formula  case  theory  remark  result
a-Si4O5N2  one H2O molecule, at one cell's bottleneck, in a ring of 7 Si, 3 N and 4 O atoms, centred 2.07 Å from the nearest atom of the undisturbed glass, closest contact H to O 1.73 Å, at the transition state  r2SCAN+rVV10  a learned potential made the glass; for the intact gas, which may also react with the glass; a lower path may be missing  harmonic wavenumber of the guest with the glass held still (7th highest mode) 410 cm-1; harmonic wavenumber of the guest with the glass held still (8th highest mode) 280 cm-1
a-GeSe  one H2 molecule, lowest-energy interstitial site of one cell, centre 2.78 Å from the nearest pristine host atom, shortest contact with the host H···Se 2.73 Å, static configuration  r2SCAN+rVV10  a learned potential made the glass  harmonic wavenumber of the guest with the glass held still (highest mode) 4230 cm-1; harmonic wavenumber of the guest with the glass held still (2nd highest mode) 450 cm-1; harmonic wavenumber of the guest with the glass held still (3rd highest mode) 400 cm-1; harmonic wavenumber of the guest with the glass held still (4th highest mode) 360 cm-1; harmonic wavenumber of the guest with the glass held still (5th highest mode) 220 cm-1; harmonic wavenumber of the guest with the glass held still (6th highest mode) 170 cm-1